Calculated properties

r2SCAN+rVV10 gives Nb2Se9 (P-1, triclinic) an E(VB) − E(VB−1) of 0.01 eV.

r2SCAN+rVV10 predicts that C10H10BrF6N2P (P21/c, monoclinic) has an E(VB) − E(VB−1) of 0.00 eV.

r²SCAN gives SrThNb2O8 (I-4) an E(VB) − E(VB−1) of 0.00 eV.

r²SCAN gives Na2(BrO3)(ClO3) (P21, monoclinic) an E(VB) − E(VB−1) of 0.00 eV.

r²SCAN predicts that CsC2O2 (C2/m, monoclinic) has an E(VB) − E(VB−1) of 0.49 eV.

r²SCAN predicts that Sr3USc2P6 (C2/m) has an E(VB) − E(VB−1) of 0.00 eV.

r2SCAN+rVV10 predicts that Lu2GeI2 (R-3m, rhombohedral) has an E(VB) − E(VB−1) of 0.00 eV.

r²SCAN gives AgHg3F7 (C2/m) an E(VB) − E(VB−1) of 0.32 eV.

r²SCAN gives La3LuZr4O14 (R-3m) an E(VB) − E(VB−1) of 0.00 eV.

r²SCAN gives Sr2MgSnO5 (Cmc21, orthorhombic) an E(VB) − E(VB−1) of 0.07 eV.

r²SCAN predicts that Ba3Ca2Ge2N6 (C2/c, monoclinic) has an E(VB) − E(VB−1) of 0.07 eV.

r2SCAN+rVV10 gives BeIn2Se4 (I-4) an E(VB) − E(VB−1) of 0.00 eV.